Calculated properties

compound  symmetry  case  functional  remark  result  experimental value
KTaO3 (potassium tantalate)  C2/m  point defect Ti_Ta (5-fold site), x_Ti = 25%  RS-DDH  -  calculated largest energy gap near the Fermi level 3.716 eV; calculated HOMO-LUMO energy gap ΔE_HL 2.174 eV; total spin magnetic moment of the cell 1 μ_B; maximum local spin moment 0.379 μ_B  KTaO3 (Pm-3m): band gap = 3.6 eV (n-type)
GaS  R-3m  Zr substituting for Ga, 1 in 14  r2SCAN+D3(BJ)  -  lattice parameter along the a axis 3.637 Å; unit-cell edge length c 22.57 Å; mean dopant-site bond length (CN = 4) 2.565 Å; change in cell volume per atom -0.157 %  -
A15 V3Pd  Pm-3n  -  HSE06  -  formation energy per atom -0.2 eV per atom  -
SrAg2AlSe4  I222  (001) slab, 11.7 Å thin film  PBEsol  -  electronic density of states near the Fermi level (within about 0.2 eV) 0.280 states/eV per atom  -
In2SeS  P3m1  point defect V_Se^{0} (site 1 of 3), supercell of 36 atoms  GW (G0W0@r2SCAN)  -  calculated largest energy gap near the Fermi level 1.467 eV; calculated HOMO-LUMO energy gap ΔE_HL 1.467 eV  -
Hf2ZrCN2  Immm  (001) slab, 9.7 Å thin film  PET-OMat-S (machine-learned potential)  -  specific surface energy 2.3 J/m²  -
Mg4CuGa  C2/c  point defect Cu_Ga^{0}, supercell of 24 atoms  LDA  -  electronic density of states near the Fermi level (within about 0.4 eV) 0.374 states/eV per atom  -
BaCrO4 (barium chromate)  I41/amd  (110) slab, 5.6 Å thin film  HSE06  -  specific surface energy 0.3 J/m²  -
NiAu4Cu5  P4/mmm  (110) surface, 7.9 Å film  PBEsol  -  specific surface energy 1.6 J/m²  -
La3CoBi  R-3m  point defect In_Bi, 1 out of 7  LDA  doubtful: it includes the strain energy of another functional's geometry  substitutional energy 1.0 eV  -
As2SSe2  C2/m  point defect Te_Se (3-fold site), 1 out of 12  r2SCAN+D3(BJ)  -  substitutional energy 0.4 eV  -
WRhPt14  P4/mmm  point defect W_Pt^{0} (site 2 of 5), 32-atom cell, chemical potentials of the pure elements  HSE06  doubtful: it includes the strain energy of another functional's geometry  defect formation energy -0.1 eV  -
Ga4AlP4As  I-4m2  (100) slab, 7.8 Å thin film  PBEsol  -  calculated E_gap 1.0 eV  -
Nb3V3C4  Amm2  -  HSE06  -  electronic density of states near the Fermi level (within about 0.4 eV) 0.348 states/eV per atom; G_VRH 153.2 GPa; isotropic Young's modulus in the Voigt–Reuss–Hill (VRH) scheme 389.8 GPa; highest zone-center phonon frequency of the computed cell 637.5 cm-1; mixing energy relative to Nb3C2 and V3C2 in the P4/mbm structure 161.0 meV/atom; Poisson's ratio (Hill) 0.272  -
Heusler Co2MnGa  Fm-3m  Zn substituting for Co, 1 in 16  PBEsol+DMFT  -  long-time d-shell moment in the paramagnet (maximum over sites) 3.251 μ_B; largest instantaneous d-shell magnetic moment 3.470 μ_B  -
Ca2AuBi  Fm-3m  (110) slab, 10.6 Å thin film  PBEsol  -  E_vac − E_VBM 3.4 eV  -
Zr2Sn  -  (100)-oriented film, ca. 8 Å thick, outermost tin exchanged for aluminum  PBEsol  -  calculated E_gap 0.0 eV  -
Ta2W3S9Se  R3m  -  r2SCAN+rVV10+SOC  -  electronic density of states near the Fermi level (within about 0.4 eV) 0.260 states/eV per atom  -
D019 MoCo3  P63/mmc  Al substituting for Mo, 25% Al  PBEsol  -  electronic density of states near the Fermi level (within about 0.4 eV) 1.110 states/eV per atom; total spin magnetic moment of the cell 0.000 μ_B; maximum local spin moment 0.000 μ_B  -
Cd3Hg2STe4  P1  -  Stillinger-Weber (force field)  -  G_VRH 19.38 GPa; isotropic Young's modulus in the Voigt–Reuss–Hill (VRH) scheme 50.90 GPa; Poisson's ratio (Hill) 0.313; polycrystalline longitudinal sound velocity 3.268 km/s; S-wave velocity of the polycrystalline material 1.704 km/s; Debye characteristic temperature from elastic data 179.0 K  -
RbUAuSe3  Cmcm  (110) slab, 7.9 Å thin film  LDA  -  WF 4.1 eV  -
Ti5AlPb2  I4/mcm  (101) slab, 6.9 Å thin film  HSE06  -  calculated E_gap 0.0 eV  -
CaNi4Sb2  I4/mcm  (101) slab, 13.5 Å thin film  r2SCAN  -  electronic density of states near the Fermi level (within about 0.2 eV) 0.702 states/eV per atom  -
Ba8AuIn2  C2/m  -  HSE12s  -  electronic density of states near the Fermi level (within about 0.4 eV) 0.857 states/eV per atom  -